DFT results

Within SOGGA, the (010) facet of monoclinic Au1 In1 Ni1 Sn1 [C2/m, monoclinic] (6.2 Å thin film) (remark: doubtful: it includes the strain energy of another functional's geometry) is found to have a surface energy γ of 1.13 J/m2.
The (100) surface of YGe [Pnma] (11.8 Å film) was studied in DFT (PBEsol), where its vacuum work function equals 2.47 eV.
Within hybrid DFT (HSE06), orthorhombic Au2 Ba5 Bi1 [Fmmm, orthorhombic] is found to have a calculated occupied-unoccupied gap of 0.000 eV.
A neutral Hf vacancy in HfTiNi2Cu2Ga2 [P-4m2] (32-atom cell) was studied in DFT (r2SCAN), where its density of states within about 0.4 eV of the Fermi energy equals 0.479 states/eV per atom.
The (001) facet of tetragonal Al2 Cr1 [I4_1/amd, tetragonal] (11.5 Å thin film) was studied in DFT-LDA, where its calculated electronic band gap equals 0.00 eV.
Within MS-PBEl, Ag6InSb [I4/mmm] is found to have a density of states within about 0.4 eV of the Fermi energy of 0.262 states/eV per atom.
Within HSE06+D3, monoclinic Ag2 Cd1 P2 S6 [C2/c, monoclinic] is found to have a V/N of 21.8 Å³/atom.
Within DFT (r2SCAN), indium at the tin position (InSn) in orthorhombic I5 K1 Sn2 [Fmmm, orthorhombic] (1 in every 8 substituted) is found to have a c of 15.72 Å, an average distance from the impurity site to the 8 nearest atoms of 3.396 Å and a per-atom volume change ΔV/V_0 of 0.045 %.
Within HSE12s, Ca substituting for Mg (14-fold site) in Mg3Ag4Al [I4/mmm] (1 in 15) is found to have a density of states within about 0.4 eV of the Fermi energy of 0.225 states/eV per atom.
The (10-10) facet of hexagonal In3 Ir2 Ti3 [P-62m, hexagonal] (12.6 Å thin film) was studied in DFT (r2SCAN), where its vacuum work function equals 4.18 eV.
The (100) facet of orthorhombic Ba1 N1 O1 Y1 [Pca2_1, orthorhombic] (10.7 Å thin film) was studied in HISS, where its calculated smallest direct gap equals 2.194 eV.
Germanium at the aluminum position (GeAl) in tetragonal Al1 In1 Mg1 Se4 [I-4, tetragonal] (1 in every 8 substituted) was studied in DFT (PBEsol) (remark: doubtful: the moment doesn't fit the electron count, so bands are partly filled on this k-mesh), where its net spin magnetization integrated over the cell equals 0.750 Bohr magnetons and its maximum spin magnetic moment on a single atom equals 0.129 Bohr magnetons.
Within r²SCAN+rVV10, orthorhombic Co2 Ni1 Rb2 S4 [Fmmm, orthorhombic] is found to have a magnetic moment per atom of 0.22 μB/atom.
The (010) facet of double perovskite Sr2YSbO6 (5.9 Å thin film) was studied in rev-vdW-DF2 (remark: doubtful: it includes the strain energy of another functional's geometry), where its surface energy γ equals 1.37 J/m2.
Within PET-OMAD-S (machine-learned potential), cubic Au1 In3 [Fm-3m, cubic] is found to have a V/N of 22.8 Å³/atom.
monoclinic Cd5 S1 Te4 [Cm, monoclinic] was studied in hybrid DFT (HSE06), where its calculated max. energy gap near E_F equals 1.399 eV and its calculated occupied-unoccupied gap equals 1.399 eV.